DFT results

r²SCAN predicts that Nb6C3N2 (space group C2/m) has an electrical resistivity at 300 K of 40 uOhm cm.
r²SCAN+rVV10+SOC gives RuNi₂Al₃ (space group P4/mmm) a N(E) within ~0.2 eV of EF of 0.334 states/eV per atom.
LAK gives CsNCO (space group R3m) (remark: doubtful) a harmonic average of the effective mass of holes over crystal directions of 2.737 m₀.
r²SCAN predicts that NbVF₆ (space group I4/mmm) has a bulk modulus K of 89 GPa.
OFR2 predicts that ordered Zr₀.₅Hf₀.₅S₁.₅Te₀.₅ (space group P3m1) (+1% biaxial strain in the (0001) plane, other dimensions held) has a N(E) within ~0.2 eV of EF of 0.223 states/eV per atom.
HSE12 predicts that HfMoNiSi₂ (space group I4̄m2) has a volume of 15 Å^3/atom.
N12 gives KNa₂AuS₂ (space group Pnnm) a formation enthalpy of -0.8 eV atom⁻¹.
r²SCAN predicts that Ir₅Al₄Ge (space group P4/mmm) (+2% uniaxial strain along [110]) has a N(E) within ~0.2 eV of EF of 0.319 states/eV per atom.
r²SCAN+D3(BJ) gives As3PS6 (space group Pm) a mass density of 3.393 g cm⁻³, a mean nearest-neighbour distance of 2.244 Å, a lattice constant a of 6.916 Å, a lattice constant b of 3.484 Å, a c-axis lattice parameter of 9.404 Å and a conventional-cell β of 104.6 degrees.
PBEsol gives delta-AuSn (+2.4% biaxial strain in the (0001) plane) a N(E) within ~0.2 eV of EF of 0.341 states/eV per atom, a ⟨vF⟩ of 11.25 10⁵ m/s and an average in-plane stress (tensile positive) of 3.483 GPa.
r²SCAN+D3(BJ)-ATM gives K₃AgC₄N₄ (space group R3c) (remark: doubtful) a harmonic average of the effective mass of holes over crystal directions of 8.863 m₀.
SG4 predicts that NiTeSe (space group Pmn21) has a volume of 19 Å^3/atom.
rVV10 gives Mg₄AlSn (space group P4/mmm) a formation enthalpy of 0.0 eV atom⁻¹.
SevenNet-l3i5 (machine-learned potential) predicts that BaPdTe₂ (space group I4̄m2) has a bulk modulus K of 50 GPa.
SCAN+rVV10 predicts that ordered In₀.₂Al₀.₈Sb (space group I4̄) has a theoretical band-gap energy of 1.3 eV.
PBEsol predicts that Ga₂GeS (space group I4̄2d) (at 4 GPa) has a volume of 21 Å^3/atom.